Simulation summary

Crystal	Symmetry	Case	Method	Remark	Result
freestanding ZrO2 membrane with (100) faces and 6 cation layers, derived from the cubic Fm-3m polymorph	-	adsorbates: none, symmetry: constrained	PBEsol on r2SCAN+rVV10 geometries	not checked against measurements; keeps its phase only while its symmetry is held	surface energy (mean of both faces) 2.24 J/m²; energy relative to the bulk monoclinic (P21/c) phase 745.1 meV per cation; magnitude of the difference between its faces' vacuum levels 0.00 eV
free-standing HfO2 slab (parent phase: non-polar orthorhombic Pbcn, orientation: (100), cation layers: 6)	-	Miller indices based on a 4.9 × 5.7 × 5.2 Å unit cell, relaxed in-plane lattice constants, areas taken before relaxation, unpassivated	one-shot HSE06 on r2SCAN+rVV10 orbitals and geometries	not checked against measurements	surface energy (mean of both faces) 1.86 J/m²; energy relative to the bulk monoclinic (P21/c) phase 640.2 meV per cation; energy of the crystal that it was cut from relative to the bulk monoclinic (P21/c) phase 65.4 meV per cation
a free-standing (101) film of 3 cation layers cut from tetragonal (P42/nmc) Hf0.5Zr0.5O2	-	indexed on a 3.6 × 3.6 × 5.2 Å cell, Hf and Zr in alternate planes, bare	r2SCAN on r2SCAN+rVV10 geometries	not checked against measurements; it may have no barrier to the lower form; only metastable	surface energy (mean of both faces) 1.26 J/m²; energy relative to the bulk monoclinic (P21/c) phase 707.5 meV per cation; magnitude of the difference between its faces' vacuum levels 0.04 eV
orthorhombic PtSi (102)	Pnma, #62	outer planes as cut: Pt/Si/Pt/Si at depths of 0.0/0.6/0.7/1.0 Å, axes: 5.7 × 3.6 × 6.0 Å	RPBE//rev-vdW-DF2	not checked against measurements	surface energy 1.28 J/m²